Calculated properties

1. CH3 adsorbed on the CH2CHCH2-precovered Si-terminated CoSi2(111) surface (6.3 CH2CHCH2/nm²), A = 1.12 nm²: rev-vdW-DF2 (remark: this method missed its lab check on clean surfaces; the surface itself rearranges; the search may have missed a lower arrangement of the layer) ΔE_ads (negative for stable adsorption) -1.92 eV, change in adsorbate binding energy from the clean surface (positive = weakened, negative = strengthened) 0.43 eV
2. monoclinic ZrO2 (P21/c), Ge migration by the interstitial mechanism, path: the lowest for long-range travel within one plane, charge 0: r²SCAN (remark: a rival form or path lies close; not checked against measurements) activation energy for migration under hydrostatic strain, volume change -1.5% 2.845 eV, activation energy for migration under hydrostatic strain, volume change +1.5% 2.436 eV, diffusion barrier at -2% equibiaxial strain in the (001) plane 2.213 eV, diffusion barrier at +2% equibiaxial strain in the (001) plane 2.933 eV, migration barrier Em, uniaxially stressed along [100] to -1% strain 2.653 eV, migration barrier Em, uniaxially stressed along [100] to +1% strain 2.620 eV
3. reduced-density amorphous InGaZnO4 (ρ = 4.75 g cm⁻³), In atom (bonded to 4 O; to 5 O without the defect; 2.48 Å from the defect) at an O vacancy (charge +2; the missing O was bonded to 1 In and 3 Zn; nearest metals Zn at 2.0 Å, Zn at 2.5 Å, In at 2.5 Å, Zn at 2.9 Å and Zn at 3.2 Å): r²SCAN (remark: not checked against measurements; a learned potential made the glass; without the cell's charged background, about 0.2 eV higher per unit of positive charge; with the core hole its sign may differ) In 1s binding energy shift without final-state effects, relative to the In average in the defect-free film 0.44 eV, ΔEB(In 1s, initial state) with respect to the same site in the defect-free cell 0.10 eV
4. the aqueous conversion of [V(C2H5O7P2)(OH)(H2O)3]⁻ (octahedral, triplet, ligand bound by 2 phosphoryl O, protonated at alcohol O and phosphoryl O) to [V(C2H5O7P2)(OH)(H2O)2]⁻ (octahedral, triplet, ligand bound by 3 phosphoryl O, protonated at alcohol O and phosphoryl O), balanced by liquid water; ligand, in any protonation state: 1-hydroxyethane-1,1-diphosphonate: ωB97M-V/SMD//B3LYP-D4 with no outer waters (remark: not checked against measurements) Gibbs energy change under standard-state conditions at 25 °C 3.6 kJ/mol
5. the reaction SiF3N(CH3)2* → SiF2N(CH3)2* + F* on Ni/Si-terminated NiSi(010) (axes b < a < c): rev-vdW-DF2 (remark: not checked against measurements) reaction energy for separately adsorbed reactants and products -1.15 eV
6. CH3CH(CH3)NCH adsorbed on the Al-terminated NiAl(100) surface: rev-vdW-DF2 shortest interfacial C–Al bond, adsorbate C to surface Al 2.04 Å, shortest interfacial N–Al bond, adsorbate N to surface Al 2.00 Å, longest carbon-nitrogen bond length in the adsorbate 1.53 Å, length of the C–C bond in the adsorbed state 1.53 Å
7. an antiparallel bilayer of GaSe-type AlSe on PtSe2 in AbC BaaB stacking, sites lettered from the bottom, anions in capitals, strained to a common lattice: rev-vdW-DF2 (remark: not checked against measurements) VB edge position relative to E_vac on the upper side -5.515 eV, energy of the conduction band bottom with the top-side vacuum level set to zero -4.356 eV
8. bare GaAs(110) surface, Hf atom (bonded to 4 N, and to As of the surface) of intact adsorbed Hf(NMe2)4, adsorbed at an areal density of 0.74/nm²: HSE06 ΔSCF on r2SCAN+rVV10 geometries (remark: its lab check passed, but had no case like this; its calibration, in a metal, may not carry over; less sure for a transition metal in a compound) EB(Hf 4f7/2) (adsorbate-free surface E_vac = 0, calibrated to one experimental line) 20.95 eV
9. hafnium(IV) carbide (HfC) (Fm-3m), vacancy-mediated migration of silver, substitutional on the Hf site, paired with V_Hf: r²SCAN (remark: not checked against measurements; an upper bound; a lower path may be missing; activation energies built on it missed their lab check) migration energy for three-dimensional diffusion 6.21 eV, highest saddle-point energy for solute jumps, relative to the most stable solute–vacancy pair 2.97 eV
10. defect complex of an oxygen vacancy and an added nitrogen atom near the a-SiO2/a-InGaZnO4 heterointerface, 0.3 Å from interface 1 on the amorphous SiO2 side: HSE (remark: one site in one model; the defect moves or rebonds away from this site; its depth differs with its charge; this method missed its lab check) isotropic N-14 hyperfine coupling constant of the atom with the largest spin density, charge state +4 46.7 MHz
11. C_O + H near the interface of amorphous Al2O3 on amorphous InGaZn4O7, 0.3 Å from interface 1 on the amorphous Al2O3 side: HSE (remark: one site in one model; a metastable level; the passivant doesn't stay bonded at the defect; includes a wider rearrangement of the stack; this method missed its lab check) Fermi level above the amorphous InGaZn4O7 VBM at which charge states +5 and +4 have equal formation energy 2.44 eV
12. β-Si3N4 (P63/m), P on Si's site next to interstitial O, net spin 1 μB at charge 0 and 0 μB at charge -1: HSE (remark: it has rearranged away from the named sites) acceptor ionization energy (-1/0) 1.64 eV, trap depth Ec − Et (-1/0) 4.13 eV
13. gold dialuminide (AuAl2) (Fm-3m), Os impurity, chemical potentials bounded by the elemental phases or spontaneous vacancy formation, competing compounds not considered: PBEsol on r2SCAN geometries (remark: the same calculation in r2SCAN missed its lab check) equilibrium activation energy for diffusion by the Al vacancy mechanism, relative to its most stable site (Au-rich limit) 3.68 eV, activation energy for Al-vacancy-mediated diffusion at equilibrium under Al-rich conditions, referenced to the most stable site 6.39 eV
14. amorphous In-Ga-Zn oxide (In:Ga:Zn = 1:3:2), Ga atom (with a share of the trapped electrons; neighbours O at 1.88, 1.91, 2.03 and 2.16 Å; nearest metal Ga at 2.44 Å; 1.58 Å from the defect) at an O vacancy (charge 0; the missing O was bonded to 1 In and 2 Ga; nearest metals Ga at 1.6 Å, Ga at 1.8 Å, In at 2.5 Å, Ga at 3.0 Å and Zn at 3.2 Å): r²SCAN (remark: not checked against measurements; a learned potential made the glass; with the core hole its sign may differ) Ga 1s binding energy shift without final-state effects, relative to the Ga average in the defect-free film 0.15 eV, ΔEB(Ga 1s, initial state) with respect to the same site in the defect-free cell 0.21 eV
15. gaseous ReI2, name: rhenium diiodide: binary-encounter-Bethe (BEB) theory on G0W0 levels//ωB97X-D3(BJ) (remark: not checked against measurements) total electron ionization cross section at 10 eV 0.298 Å², total electron ionization cross section at 12 eV 2.21 Å², total electron ionization cross section at 15 eV 5.70 Å², total electron ionization cross section at 20 eV 10.0 Å², total electron ionization cross section at 30 eV 14.7 Å², total electron ionization cross section at 50 eV 17.2 Å²
16. reaction Rh(C2H4)2(acac)* → Rh(CH3C(O)CHC(CH2)O)(C2H4)2* + H* on Rh(211) precovered with 7.9 O per nm², 1.78 nm² cell, acac: acetylacetonate: rev-vdW-DF2 (remark: this method missed its lab check on clean surfaces' barriers; the surface itself rearranges; it binds differently on the clean surface) ETS(covered) − ETS(clean), both relative to the gas phase 2.29 eV
17. RuAl(110)-supported Fe_2 cluster (bare support), putative global minimum, unreacted with the surface: RPBE (remark: the same calculation in r2SCAN+rVV10 missed its lab check; its magnetic state differs between methods) energy gain per atom on clustering of isolated adatoms (positive if clustering is favourable) 0.05 eV, binding energy of one atom to the rest of the adsorbed cluster, relative to an isolated adatom (positive if bound) 0.10 eV, formation energy per atom relative to the bulk metal 0.65 eV, cluster binding energy per atom with respect to atoms in vacuum (> 0 if bound) 3.62 eV
18. HfSiO4 (I41/amd), La on Hf's site next to P on Si's site, charge +1, spin 1/2, about C2v symmetry, nucleus: Hf with 8 O at 2.08 to 2.34 Å, 2.15 Å from the atom with the most spin, mean of 2 alike: PBEsol on HSE06 geometries (remark: not a gapped ground state in this method) spin-up minus spin-down electron count in the atom's Voronoi cell -0.003 electrons
19. amorphous In-Ga-Zn oxide (In:Ga:Zn = 5:1:3), O atom (bonded to 2 In and 2 Zn; 3.46 Å from the defect) at an O vacancy holding one H (charge -1; as H on metal; the missing O was bonded to 4 In; nearest metals In at 1.7 Å, In at 1.8 Å, In at 2.2 Å, In at 2.4 Å and Zn at 3.2 Å): r²SCAN (remark: not checked against measurements; a learned potential made the glass; it may ionize in a larger cell; metals trap two of the electrons, and in HSE06 such forms are almost never as stable as charge +1; without the cell's charged background, about 0.2 eV higher per unit of positive charge; with the core hole its sign may differ) O 1s binding energy shift without final-state effects, relative to the O average in the defect-free film 0.01 eV, ΔEB(O 1s, initial state) with respect to the same site in the defect-free cell 0.02 eV
20. N on Si's site near the interface of pseudomorphic Si0.75Ge0.25 on Si(001), z = 0.3 Å into Si0.75Ge0.25, with z = 0 at interface 1, site surrounded by 1 Ge and 3 Si nearest neighbours: HSE (remark: one site in one model; this method missed its lab check) trap energy ET − EV for the +1/0 transition, with respect to the Si0.75Ge0.25 valence band 0.04 eV, (+1/0) charge transition level below the CBM of Si0.75Ge0.25 0.87 eV, thermodynamic transition level ε(+1/0) relative to the Si valence band maximum 0.30 eV, (+1/0) charge transition level below the CBM of Si 0.83 eV, trap energy ET − EV for the 0/-1 transition, with respect to the Si0.75Ge0.25 valence band 0.58 eV, (0/-1) charge transition level below the CBM of Si0.75Ge0.25 0.34 eV
21. gallium zinc oxide (amorphous, 5 Ga per 1 Zn), Ga atom (bonded to 5 O at 1.86 to 2.14 Å), melt-quench model no. 7, without defects: r²SCAN (remark: such values missed their lab check; a learned potential made the glass) ⁷¹Ga quadrupole coupling constant (C_Q) 22.6 MHz, quadrupolar asymmetry parameter ηQ 0.33
22. boron on the silicon site near the HfO2/silicon(001) interface, distance from interface 1 3.1 Å, within Si, upper (001) face adjoining HfO2: HSE (remark: one site in one model; shallow levels aren't counted) charge state of lowest formation energy with EF at the silicon valence band edge 0.00 e, stable defect charge at the n-type limit of the Si gap (EF = E_CBM) -1 e
23. Pca2_1 Hf0.5Zr0.5O2(111) ferroelectric capacitor with Ir(111) electrodes under short-circuit boundary conditions, 6 cation planes thick, ordered alloy, fcc Ir strained to fit the film, abrupt single-domain model, polarization counted from cubic fluorite, with 1 O added for each outermost cation at its top interface, polarized toward the top interface: r2SCAN+rVV10 (remark: not checked against measurements) out-of-plane polarization change ΔPz from cubic fluorite to the film-center structure at zero field 42.9 μC cm⁻², electric displacement at the centre of the film 46.0 μC cm⁻², mid-film strain along the film normal, referenced to bulk with identical in-plane lattice constants -0.2 %, mean out-of-plane polar shift between the cation and anion sublattices in the bulk 0.17 Å
24. gas-phase dissociation NbPhF4⁺ → NbF4 + Ph⁺: ωB97M-V//ωB97X-D3(BJ) (remark: not checked against measurements) ΔE_diss(0 K) 1.62 eV